Relaxed structures from a DFT study of the aqueous cleavage of the Hf-O bond of Hf(OSiH3)2(OH)-OSiH3 (a cluster model of a silicate of Hf) by HF2⁻; 3 further explicit waters

They can include metastable forms and fragments. Learned potentials proposed many of the starting structures.

The reactants' complex (2 F, 17 H, 1 Hf, 7 O and 3 Si atoms, charge -1, singlet), relaxed in B3LYP-D4 in a continuum of water:
30
pbc="F F F"
O 1.332 -1.019 0.228
Hf -0.54 0.156 -0.28
O -1.603 -1.478 0.156
Si -1.929 -3.057 0.373
O -0.189 -0.239 -2.208
Si 0.391 -1.161 -3.418
O -1.984 1.524 -0.413
Si -2.867 2.863 -0.137
F 1.363 -0.917 2.795
F 3.187 0.687 -0.327
O -0.421 0.578 1.943
O 3.477 0.718 2.363
O 0.99 1.812 -0.428
H 2.15 -0.502 -0.033
H -2.683 -3.603 -0.788
H -2.755 -3.257 1.595
H -0.678 -3.848 0.527
H 1.873 -1.062 -3.501
H 0.033 -2.591 -3.218
H -0.176 -0.72 -4.722
H -4.254 2.503 0.266
H -2.945 3.702 -1.363
H -2.266 3.683 0.949
H 1.415 -1.134 1.222
H 0.292 0.007 2.415
H -0.272 1.499 2.208
H 2.729 0.122 2.597
H 3.448 0.749 1.379
H 1.956 1.456 -0.401
H 0.929 2.528 0.223

The products' complex (2 F, 17 H, 1 Hf, 7 O and 3 Si atoms, charge -1, singlet), relaxed in B3LYP-D4 in a continuum of water:
30
pbc="F F F"
O -1.4 -0.08 0.036
Hf 0.193 0.202 -1.553
O 1.453 -0.626 -0.191
Si 1.773 -1.796 0.887
O -0.502 -1.597 -2.263
Si -1.551 -2.821 -2.101
O 1.25 2.343 1.713
Si 2.798 1.995 2.158
F -1.31 1.147 -2.61
F 1.526 0.4 -3.036
O -3.642 0.685 -1.326
O 0.595 2.094 -0.723
O -0.874 0.823 2.489
H -2.317 0.157 -0.244
H 3.225 -1.832 1.212
H 1.395 -3.137 0.357
H 1.028 -1.589 2.159
H -1.277 -3.89 -3.101
H -1.479 -3.445 -0.75
H -2.959 -2.371 -2.305
H 3.704 2.042 0.982
H 2.881 0.646 2.774
H 3.243 2.992 3.164
H -2.931 0.905 -1.969
H -1.247 0.272 0.96
H -0.53 0.059 2.978
H 0.113 2.875 -1.026
H 0.997 2.261 0.714
H -0.079 1.385 2.307
H -4.076 -0.1 -1.694

An intermediate (2 F, 17 H, 1 Hf, 7 O and 3 Si atoms, charge -1, singlet), relaxed in B3LYP-D4 in a continuum of water:
30
pbc="F F F"
O 0.015 -2.012 0.789
Hf -0.597 -0.34 -0.608
O 0.676 -1.154 -1.929
Si 2.124 -1.469 -2.595
O -1.214 1.193 -1.754
Si -1.079 2.652 -2.453
O 0.857 0.811 0.325
Si 2.145 1.744 -0.018
F -2.184 -1.5 -1.074
F -0.415 -1.872 3.228
O -2.937 -1.741 2.59
O -0.015 0.745 3.003
O -1.925 0.25 1.124
H 0.887 -2.406 0.636
H 3.229 -1.146 -1.651
H 2.327 -0.665 -3.831
H 2.237 -2.908 -2.959
H -0.346 3.604 -1.573
H -0.341 2.562 -3.742
H -2.423 3.228 -2.733
H 1.993 3.101 0.574
H 3.396 1.151 0.53
H 2.324 1.905 -1.488
H -0.13 -1.974 1.806
H -2.005 -1.89 2.913
H -3.173 -2.549 2.109
H 0.493 0.781 2.164
H -0.097 -0.224 3.194
H -1.384 0.619 1.869
H -2.436 -0.493 1.554

An intermediate (2 F, 17 H, 1 Hf, 7 O and 3 Si atoms, charge -1, singlet), relaxed in B3LYP-D4 in a continuum of water:
30
pbc="F F F"
O 3.386 2.216 0.225
Hf 0.006 0.026 1.305
O -0.159 -1.837 0.36
Si -1.28 -2.998 0.139
O -1.97 0.132 1.696
Si -3.52 0.38 1.279
O -0.184 0.914 -0.581
Si -0.523 0.367 -2.079
F 0.434 -0.907 3.053
F 0.475 1.806 2.136
O 2.234 -0.095 0.891
O 1.095 3.311 -0.752
O 2.28 -2.224 -0.787
H 2.609 2.699 -0.159
H -0.898 -3.867 -1.008
H -1.41 -3.866 1.342
H -2.623 -2.428 -0.149
H -4.05 1.611 1.931
H -4.376 -0.76 1.704
H -3.672 0.546 -0.192
H 0.624 -0.383 -2.663
H -1.706 -0.532 -2.099
H -0.811 1.515 -2.982
H 4.03 2.151 -0.496
H 2.709 0.742 0.616
H 0.701 3.948 -0.138
H 0.565 2.479 -0.64
H 2.232 -1.955 -1.717
H 1.343 -2.194 -0.468
H 2.462 -0.799 0.233

An intermediate (2 F, 17 H, 1 Hf, 7 O and 3 Si atoms, charge -1, singlet), relaxed in B3LYP-D4 in a continuum of water:
30
pbc="F F F"
O 2.595 0.466 1.928
Hf 1.001 0.134 0.73
O 0.103 1.962 0.88
Si 0.052 3.579 0.918
O 1.9 0.655 -1.024
Si 2.059 1.631 -2.307
O -0.915 -0.29 -0.491
Si -1.929 0.857 -1.164
F -0.096 -0.566 2.329
F 1.429 -1.84 0.331
O -1.985 -2.448 2.454
O -1.909 -2.634 -0.276
O 0.411 -3.982 -0.859
H 3.406 0.894 1.621
H -0.557 4.063 2.189
H -0.764 4.126 -0.202
H 1.413 4.179 0.818
H 3.492 1.775 -2.688
H 1.528 2.995 -2.033
H 1.332 1.096 -3.493
H -2.848 0.138 -2.079
H -1.116 1.824 -1.926
H -2.723 1.553 -0.127
H -1.163 -3.24 -0.504
H -1.633 -3.207 2.943
H -1.271 -1.768 2.482
H 0.883 -3.243 -0.407
H -1.994 -2.69 0.709
H 0.599 -4.77 -0.326
H -1.298 -1.247 -0.425
